Computed values

| formula | theory | remark | result |
|---|---|---|---|
| W(110) on Ti-ended Ti2AlN(0001) (211 MAX structure) | r²SCAN+rVV10 | - | work of separation (WoS) 6.26 J m-2; metal–substrate work of adhesion W_a (not exceeding 2σ_metal) 6.26 J m-2; Young–Dupré contact angle 53.2 deg; metal–substrate distance 2.33 Å |
| LuTi gate electrode on a-HfO₂ | r²SCAN | a learned potential made the glass | work function of the separated electrode 3.12 eV; rigid work of separation 4.28 J m-2 |
| CdS(10-10) (P6₃mc)/KNdTe₂(0001) (R-3m) interface | r²SCAN+rVV10 | - | work of interfacial separation 0.253 J m-2; shortest nearest-neighbor distance across the interface 3.14 Å; interface dipole Δ 1.91 eV |
| AlGaN₂(110) (Pmc2₁) [wurtzite (10-10)] contacted by Al(111) (Fm-3m), fit 2 | r²SCAN+rVV10 with HSE06 band edges | this method failed a lab check: a barrier's change between two metals on one substrate | n-type Schottky barrier 1.63 eV; p-type Schottky barrier 2.76 eV |